Simulation summary

At the r2SCAN+rVV10 level, the band of the O-H stretch of weakly hydrogen-bonded OH bonded to Si (one mode per cell) at the reacting site after the step O-H* + Ir(MeCp)(chd) → O-Ir(chd)* + MeCpH (chd = 1,3-cyclohexadiene) on low-cristobalite SiO2(101) (single-silanol coverage: 4.9 nm⁻²) (1.6 nm² cell) (remark: such values missed their lab check in r2SCAN+rVV10; the product may have lower forms) shows a harm. freq. of 3791 cm^-1 and a harmonic frequency with H replaced by D of 2761 cm^-1.